First-principles data

At the HSE06 level, GeNiSb (R-3m, no. 166) shows a density of states within about 0.2 eV of the Fermi level of 0.270 states/eV per atom.